Calculated properties

1. Al2Mg2Zn (#10): r2SCAN (remark: doubtful) electronic density of states near the Fermi level (within about 0.2 eV) 0.370 states/eV per atom
2. FeLa3Mg (#221): HSE06 electronic density of states near the Fermi level (within about 0.2 eV) 0.673 states/eV per atom
3. Zr3S4SeTe (P3m1): rev-vdW-DF2 electronic density of states near the Fermi level (within about 0.2 eV) 0.228 states/eV per atom
4. CrIrMn2 (#225): WC (remark: doubtful) electronic density of states near the Fermi level (within about 0.2 eV) 0.681 states/eV per atom, Fermi-surface average of v_F 2.327 10⁵ m/s, spin polarization near E_F 32.00 %, maximum site-projected spin moment 3.361 μ_B
5. CaCo2Si2 (I4/mmm): MS0 electronic density of states near the Fermi level (within about 0.2 eV) 0.307 states/eV per atom
6. NNbV (#129): AM05 electronic density of states near the Fermi level (within about 0.2 eV) 0.442 states/eV per atom
7. C2TaTi3Zn2 (#156): PBEsol electronic density of states near the Fermi level (within about 0.2 eV) 0.621 states/eV per atom, Hill shear modulus 79.53 GPa, Young's modulus (Voigt–Reuss–Hill average) 201.8 GPa, elastic stiffness constant C11 295.8 GPa, elastic stiffness constant C12 75.69 GPa, elastic stiffness constant C13 86.08 GPa
8. Al4CuRu (#12): PBEsol electronic density of states near the Fermi level (within about 0.2 eV) 0.222 states/eV per atom